According to DFT (PBEsol), monoclinic GeSi2N4 (P2_1/m) (+1.5% isotropic strain within the (001) plane) has a lattice parameter a of 7.858 angstrom, a lattice parameter b of 3.009 angstrom, a lattice constant c of 7.734 angstrom, a D_calc of 3.887 g/cc, an average nearest-neighbour interatomic distance of 1.755 angstrom and a shortest center-to-vertex distance in the Ge coordination polyhedron of 1.825 angstrom.
At the DFT (PBEsol) level, tetragonal CuSiSb2 (P4/mmm) (pressure: 2 GPa) shows a lattice parameter a of 3.243 angstrom, a lattice constant c of 7.244 angstrom, a D_calc of 7.307 g/cc, an average nearest-neighbour interatomic distance of 2.894 angstrom, a shortest center-to-vertex distance in the Sb coordination polyhedron of 2.866 angstrom and a longest Sb bond length in the first coordination shell of 3.438 angstrom.